DFT results

Ru (space group P6₃/mmc, No. 194), interstitial Cl atom, most stable position, Cl coordination: 6 Ru | r²SCAN | shortest Cl-Ru interatomic distance 2.13 Å | separation of the chlorine atom from the closest ideal Cl-neighboring ruthenium lattice site 1.83 Å
Cl substituting for Al at the Σ3 (111)[1-10] symmetric tilt grain boundary in CsCl-type RuAl, 6.49 solute atoms per nm² | r²SCAN (remark: the solute changed the boundary's structure) | d_min(Cl-Ru) 2.24 Å | d_min(Cl-Al) 2.71 Å | QTAIM (Bader) atomic charge of the Cl solute -0.55 e | additional expansion perpendicular to the boundary plane vs. the clean boundary 0.12 Å